When In2S3 (R-3c) (+1.5% uniaxial strain along [0001]) is calculated with HSE06 hybrid DFT, the theoretical smallest direct gap is 1.633 eV, the hole mass (harmonic mean over directions) is 0.647 m_e, the energy relative to the unstrained cell is 1.377 meV/atom and the uniaxial stress, positive in tension is 1.390 GPa. Experiment gives unstrained In2S3 (β, I41/amd) a smallest direct gap of 2.03 eV (300 K, optical).

We ran r2SCAN meta-GGA on UCo4Sn (F-43m) (+1% uniaxial strain along [111]) and found that its lattice constant a is 6.896 Å, its density is 12.00 g/cm³, its mean distance to the nearest neighbour is 2.546 Å, its shortest distance from Co to its first shell of neighbours is 2.390 Å, its longest distance from Co to its first shell of neighbours is 2.488 Å and its mean transverse strain is -0.330 %.

We ran Stillinger-Weber (force field) on monoclinic ordered Cd0.4Hg0.4Zn0.2Se0.6S0.4 (Cm) (biaxial ε∥ = -1%, (100) plane) and found that its volume is 25.3 Å³ per atom.

We ran HSE06 hybrid DFT on rhombohedral Sc2NaAsO6 (R3) and found that its mean electron mass is 0.78 electron masses.

We ran SevenNet-0 (machine-learned potential) on monoclinic AgPt2Ni3 (Cm) (remark: without LO-TO splitting) and found that its top optical phonon is 231 cm⁻¹.

We ran DFT (PBEsol) on monoclinic Sn4AgAuPtCo (Cm) and found that its density of states within about 0.2 eV of the Fermi level is 0.519 states/eV per atom.

When monoclinic Sn4CuAu2 (C2/m) (P = 2 GPa) is calculated with r2SCAN meta-GGA, the density of states within about 0.2 eV of the Fermi level is 0.310 states/eV per atom.

We ran vdW-DF-cx on tetragonal CoAg2SiTe4 (I-42m) (biaxial ε∥ = +0.8%, (001) plane) and found that its net moment is 0.36 μB per atom.